Computed values

La$_3$Pd$_2$Ga [Cmcm] / DFT-r2SCAN / shear modulus 20 GPa / Young's modulus 55 GPa
Ba$_4$GeO$_3$ [P2$_1$/m] / DFT-r2SCAN / shear modulus 22 GPa / Young's modulus 58 GPa
Nb$_3$N$_5$ [Cmcm] / DFT-r2SCAN / shear modulus 94 GPa / Young's modulus 248 GPa
Ca3Pd4Pb13 [Pm-3n] / DFT-r2SCAN / shear modulus 14 GPa / Young's modulus 38 GPa
Ni$_3$ZnSi$_4$As [C2/c] / DFT-r2SCAN / shear modulus 56 GPa / Young's modulus 149 GPa
Zr$_4$W$_3$Re$_5$ [Pm] / DFT-r2SCAN / shear modulus 81 GPa / Young's modulus 220 GPa
Y$_9$Bi$_2$RuSe$_6$ [R-3] / r²SCAN+rVV10 / shear modulus 39 GPa / Young's modulus 99 GPa
Sr$_2$InN [Cmcm] / DFT-r2SCAN / shear modulus 25 GPa / Young's modulus 62 GPa
Hf$_6$W$_3$Mo$_2$Re$_6$Zn [C2] / DFT-r2SCAN / shear modulus 80 GPa / Young's modulus 214 GPa
Ag$_3$Mg$_2$AsO$_6$ [P3$_1$12] / DFT-r2SCAN / shear modulus 47 GPa / Young's modulus 126 GPa
aluminum titanate (Al$_2$TiO$_5$) [P-1] / DFT-r2SCAN / shear modulus 122 GPa / Young's modulus 312 GPa [lab value: Al2TiO5 (Cmcm): Young's modulus = 17 GPa (ceramic)]
TiMnAl [P3m1] / DFT-r2SCAN / shear modulus 57 GPa / Young's modulus 143 GPa
Sr$_3$Nb$_2$O$_7$ [I4/mmm] / r²SCAN+rVV10 / shear modulus 79 GPa / Young's modulus 205 GPa
Hf4Co7Sn4 [P-43m] / DFT-r2SCAN / shear modulus 85 GPa / Young's modulus 217 GPa
Li2Cr2O7 [C2/c] / r²SCAN+rVV10 / shear modulus 21 GPa / Young's modulus 54 GPa
TaNiAs [Pnma] / DFT-r2SCAN / shear modulus 75 GPa / Young's modulus 200 GPa